Simulation summary

rock salt AlN with Yb on 16.7% of the cation sites, stress-free, one quasi-random Al40Yb8N48 cell by DFT (PBEsol) (remark: the same calculation in r2SCAN+rVV10 missed its lab check) → total energy relative to the wurtzite structure 235.7 meV per formula unit
In (space group I4/mmm), body-centred tetragonal structure, in tension along [100], other stresses relaxed by DFT (r2SCAN) (remark: in r2SCAN the structure is unstable, or nearly so, even before it's strained) → small-strain Young's modulus 24.7 GPa
Au_6 on hydroxylated α-Al2O3(0001) (15.3 bridging OH nm⁻²), most stable structure that is 3D or stands on the surface by r2SCAN+rVV10 → minimum Au–Au distance within the cluster 2.59 Å, closest contact with a surface O atom 2.26 Å, cluster charge by Bader (QTAIM) partitioning -0.17 e, net Hirshfeld spin moment of the cluster 0.0 Bohr magnetons, E_adh, frozen free-cluster reference (positive = bound) 2.15 eV
amorphous In-Ga-O with In:Ga = 1:5, O atom (bonded to 3 Ga; 2.63 Å from the defect) at interstitial H (charge +1; as a hydroxyl; nearest metals Ga at 2.4 Å, Ga at 2.6 Å, In at 2.7 Å, Ga at 2.9 Å and Ga at 3.6 Å) by DFT (r2SCAN) (remark: such values missed their lab check; a learned potential made the glass) → nuclear quadrupole coupling constant C_Q of ¹⁷O 4.35 MHz, quadrupolar asymmetry parameter ηQ 0.25
amorphous SiO2 with 4.1 OH per nm², reaction CF3COOH → O2CCF3* + H* (opening one of the surface's Si-O bonds), 1.45 nm² cell, gas at 10 Pa by transition-state theory on rev-vdW-DF2//r2SCAN+rVV10 (remark: this method missed its lab check on sticking probabilities; a lower path may exist; one patch of a glass that a learned potential made; the product can fall back, so it assumes a further step that takes 1 s; the slab has a lower form; with estimated vibrations) → lg(r_net / s⁻¹) per site, competing pathways excluded, T = 150 °C -9.8, lg(r_net / s⁻¹) per site, competing pathways excluded, T = 250 °C -10.8, lg(r_net / s⁻¹) per site, competing pathways excluded, T = 350 °C -11.5, lg(r_net / s⁻¹) per site, competing pathways excluded, T = 450 °C -12.0
gaseous Ni(C2H4), name: (ethylene)nickel by binary-encounter-Bethe (BEB) theory on Hartree-Fock orbitals with an ωB97M-V threshold (remark: not checked against measurements; its ionization threshold is unsure; Hartree-Fock's electronic state may differ from DFT's) → ionization rate constant Kiz for Maxwellian electrons at Te = 2 eV 5.6e-16 m³/s, ionization rate constant Kiz for Maxwellian electrons at Te = 3 eV 2.9e-15 m³/s, ionization rate constant Kiz for Maxwellian electrons at Te = 5 eV 1.4e-14 m³/s, ionization rate constant Kiz for Maxwellian electrons at Te = 10 eV 6.2e-14 m³/s
Al in the Σ5 (001) twist grain boundary of FCC Rh, areal solute density 1/0.72 nm⁻² by DFT (PBEsol) (remark: the same calculation in r2SCAN missed its lab check) → min E_seg vs. substitutional solute in bulk Rh (E_seg < 0: segregation favored) -0.20 eV
(2×1) reconstruction of clean Si(001), band of the antisymmetric Ge-H stretch of GeH3 bonded to Ge (2 modes per cell) at the reacting site after the step GeH4(g) → GeH3* + H* (at neighbouring atoms of two dimers in one row (bare Si and bare Ge)), simulation cell of 2.4 nm² by DFT (PBEsol) (remark: the product may have lower forms) → harmonic vibrational frequency (intensity-weighted average) 2099 cm⁻¹
a-In–Ga–Zn–O with cation ratio In:Ga:Zn = 5:1:6, O atom (bonded to 2 In and 2 Zn; 2.96 Å from the defect) at an O vacancy (charge 0; the missing O was bonded to 1 In and 3 Zn; nearest metals In at 1.5 Å, Zn at 1.8 Å, Zn at 1.9 Å, Zn at 2.6 Å and Zn at 3.0 Å) by DFT (r2SCAN) (remark: not checked against measurements; a learned potential made the glass; with the core hole its sign may differ) → O 1s XPS binding energy shift (initial-state approximation) referenced to the mean of all O sites in the defect-free film 0.00 eV, O 1s binding energy shift without final-state effects, relative to the same atom in the absence of the defect -0.28 eV
ZrCp(NMe2)3 adsorbed on bare W(110), coverage 0.88 per nm², intact by r2SCAN+rVV10 → net QTAIM charge of the adsorbate -0.50 e, work function change upon adsorption -1.82 eV
one H substituting for O in amorphous In-Ga-Zn oxide (In:Ga:Zn = 1:1:4), averaged across sites by HSE06 (relaxed in HSE06) (remark: a learned potential made the glass; not checked against measurements) → ΔE_fill per H from H2 gas, empty vacancy q = 0, filled vacancy q = +1, EF at CBM (negative = energetically favourable) -0.27 eV, ΔE_fill per H from H2 gas, empty vacancy q = +2, filled vacancy q = +1, EF at CBM (negative = energetically favourable) -0.79 eV
gaseous SiMe2(NEtMe), name: (ethylmethylamido)dimethylsilicon by binary-encounter-Bethe (BEB) theory on Hartree-Fock orbitals with an ωB97M-V threshold (remark: not checked against measurements) → total electron impact ionisation cross-section at 50 eV 18.6 Å², total electron impact ionisation cross-section at 70 eV 19.6 Å², total electron impact ionisation cross-section at 100 eV 18.9 Å², total electron impact ionisation cross-section at 200 eV 14.8 Å², total electron impact ionisation cross-section at 500 eV 8.58 Å², total electron impact ionisation cross-section at 1000 eV 5.18 Å²
amorphous In-Ga-Zn oxide (In:Ga:Zn = 1:1:2), Ga atom (bonded to 4 O; 3.97 Å from the defect) at interstitial H (charge +1; as a hydroxyl; nearest metals Ga at 2.4 Å, Zn at 2.5 Å, Ga at 3.2 Å, In at 3.3 Å and In at 3.6 Å) by HSE06 on r2SCAN geometries (remark: such values missed their lab check; a learned potential made the glass) → nuclear quadrupole coupling constant C_Q of ⁷¹Ga 6.7 MHz
Ir_2 cluster on TiN(111) with NH at 100% of the next-layer N sites by r2SCAN+rVV10 (remark: an idealized termination; this method missed its lab check; reactions weren't searched for, so a lower one may exist) → relative energy of the surface-bond-cleaving geometry versus the lowest-lying intact geometry -2.27 eV
unsupported (112) nanosheet comprising 5 cationic layers of t-HfO2 (P42/nmc), 3.6 x 3.6 x 5.2 Å reference cell for hkl, uncovered surfaces, symmetry kept fixed by r2SCAN+rVV10 (remark: the same calculation in HSE06 missed its lab check; keeps its phase only while its symmetry is held; the k-mesh can miss a band edge) → ionisation energy from the bulk band edge (mean of both faces) 6.70 eV
fourth transition state in the aqueous cleavage of the Si-N bond of Si(NH2)2-NH in the ring Si(NH2)2NH(SiH2NH) (a cluster model of silicon nitride) by water (helped by H3PO4), 3 further explicit waters, etchant at 1 mol/L, associative path; at this point: Si-O forms and H transfer by ωB97M-V/SMD//B3LYP-D4 → Si-N WBO (bond to leaving group) 0.46, IAO partial charge of the central Si 1.73 e, partial charge on the leaving nitrogen from intrinsic atomic orbital analysis -0.94 e, Si-O Wiberg bond order (forming bond) 0.16
AlAs (space group F-43m, cubic), Cd on Al's site at the antiphase boundary on (110), after a lateral shift from the ideal structure, charge state -1 by PBEsol on r2SCAN geometries (remark: not checked against measurements; the reference site may not be converged) → segregation energy at the site closest to the fault plane (negative = bound) 0.046 eV, segregation energy at the lowest-energy site near the fault (negative = bound) -0.104 eV
the aqueous equilibrium [In(C2O4)(H2O)4]⁺ + C2O4²⁻ ⇌ [In(C2O4)2(H2O)2]⁻ + 2 H2O, ligand, in any protonation state: oxalate by DLPNO-CCSD(T)/CBS//B3LYP-D4 plus ωB97M-V/SMD solvation with no outer waters (remark: the same calculation in ωB97M-V/SMD missed its lab check; the method's mean absolute error on like measurements is 9.5 log units) → decadic logarithm of the complexation constant at 25 °C 18.9
the gas-phase ion-pair formation e⁻ + WH → W⁺ + H⁻ + e⁻ by CCSD(T)//ωB97X-D3(BJ) (remark: not checked against measurements; includes a large, rough spin-orbit shift) → thermochemical threshold at 0 K 9.72 eV
1L WSe2 covered by amorphous HfO2, O atom (bonded to 3 Hf at 2.06 to 2.14 Å; 6.4 Å into the amorphous HfO2 from the interface) in a stack by PBEsol ΔSCF on HSE06+D3(BJ) geometries (remark: atoms' shifts narrowly missed their lab check; one small model of the interface) → O 1s core-level shift with respect to the mean binding energy in the a-HfO2 interior 0.31 eV, initial-state O 1s CLS (vs. a-HfO2 interior average) 0.30 eV, final-state (relaxation) component of the O 1s chemical shift referenced to the mean peak position inside the amorphous HfO2 0.01 eV
gaseous RhH2Cl, name: chlorodihydridorhodium by ωB97X-D3(BJ) (remark: a species has a lower, rearranged form) → net Hirshfeld charge on the Rh atom 0.34 e, Hirshfeld charge per H atom -0.04 e, net Hirshfeld charge on the Cl atom -0.25 e
Co_3/ML-WSe2 (ML = monolayer), no reaction with the surface by r2SCAN+rVV10 (remark: this method missed its lab check; rests on an intact structure that is metastable against reacting with the surface) → energy of the heaped or upright form less the flat-lying form -0.73 eV
the reaction Cu(dmap)2* → Cu(dmap)* + dmap* on Al-terminated θ-CuAl2(001) precovered with 3.8 CH3 per nm², 1.83 nm² cell, dmap: 1-dimethylamino-2-propoxide by harmonic transition-state theory on rev-vdW-DF2 (remark: this method missed its lab check on clean surfaces' barriers; the saddle has no imaginary mode on a rigid slab; the surface itself rearranges; the layer rearranges into a higher form than its reference, and a lower one may exist; the search may have missed a lower arrangement of the layer; may be too fast, as any rise to the separated fragments isn't counted) → log10(sr) at 300 °C, with sr the reactive sticking coefficient without blocking by the layer 0.0
interstitial Pt in amorphous Ti37Al27C36, atom relaxed after insertion at the largest voids, unweighted mean over sites by DFT (r2SCAN) (remark: a learned potential made the glass) → on-site magnetic moment of platinum in its relaxed configuration 0.0 Bohr magnetons, minimum interatomic distance to Pt at its resting site 2.27 Å
the gas-phase dissociative electron attachment e⁻ + Ta(SiMe3)F4 → Ta(SiMe3)F3 + F⁻ by ωB97M-V//ωB97X-D3(BJ) (remark: not checked against measurements) → thermochemical threshold at 0 K 2.75 eV
clean Si(001)-(2×1) with a single subsurface C dopant atom just under the site, reaction AsH3(g) → AsH2* + H* (dissociative adsorption) at the two atoms of one dimer (bare Si and bare Si), surface supercell of 2.36 nm² by RPBE//r2SCAN+rVV10 (remark: r2SCAN+rVV10 missed its lab check on barriers) → forward reaction barrier from the adsorbed state 0.44 eV, transition state energy with respect to the isolated reactants 0.19 eV, activation energy of the reverse reaction 2.19 eV
wurtzite Al0.67Sc0.33N with Ga on 8.33% of the cation sites, stress-free, one quasi-random Al28Sc16Ga4N48 cell by hybrid DFT (HSE06) (remark: the same calculation in r2SCAN+rVV10 missed its lab check) → k_t² 19.9 %
a-SiC:H with 42 at.% H (modeled as Si40C44H60), one triplet O2 molecule, bottleneck of one cell, ring atoms: 9 Si and 9 C, center to nearest atom of unperturbed glass: 1.66 Å, shortest contact: 1.87 Å for O–H by r2SCAN+rVV10 (remark: not checked against measurements; the glass is a bond-switching model; the search can miss sites where the gas takes an electron or reacts) → overall permeation barrier along the optimal minimum-energy path (MEP) through the glass, referenced to the isolated gas species 1.50 eV, diffusion barrier (highest point on the lowest-barrier path through the glass, relative to the lowest-energy site) 1.66 eV, zero-point contribution to the permeation barrier 0.05 eV
WS2 (4 layers, AbA/BaB/AcA/CaC polytype), sites labeled bottom to top, uppercase for anions and lowercase for cations by HSE06 on r2SCAN+rVV10 geometries (remark: not checked against measurements) → fraction of the CBM probability density in layer 1 from the bottom 0.00 %, fraction of the CBM probability density in layer 2 from the bottom 100 %, fraction of the CBM probability density in layer 3 from the bottom 0.00 %, fraction of the CBM probability density in layer 4 from the bottom 0.00 %
chlorine–lanthanum neutral-atom pair in isolation, state: lowest found, energy reference: free atoms by scalar-relativistic PBE0 (remark: not checked against measurements) → V(r = 0.6 Å) 942.9 eV, V(r = 0.7 Å) 567.8 eV, V(r = 0.8 Å) 367.7 eV, V(r = 0.9 Å) 246.2 eV, V(r = 1 Å) 167.9 eV, V(r = 1.1 Å) 114.2 eV
amorphous HfO2 on an amorphous SiO2 substrate, added Ti atom (bonded to 5 O at 2.02 to 2.32 Å and 1 Si at 2.67 Å; at the interface) at Ti on Hf's site (charge -3; spin moment 1 μB; at the interface) in a stack by hybrid DFT (HSE06) (remark: one small model of the interface; includes a wider rearrangement of the stack; atoms move off their sites) → net charge on Ti from ground-state IAO population analysis 1.29 e
the gas-phase oxidative addition Co(CO)3 + SiH2Cl2 → Co(SiH2Cl)Cl(CO)3 by transition-state theory with Eckart tunneling on ωB97M-V//ωB97X-D3(BJ) (remark: this method missed its lab check on rates; may be far slower at low pressure) → log₁₀[k∞(100 °C)/(cm³ molec⁻¹ s⁻¹)] -15.9, log₁₀[k∞(200 °C)/(cm³ molec⁻¹ s⁻¹)] -15.6, log₁₀[k∞(300 °C)/(cm³ molec⁻¹ s⁻¹)] -15.5, log₁₀[k∞(400 °C)/(cm³ molec⁻¹ s⁻¹)] -15.3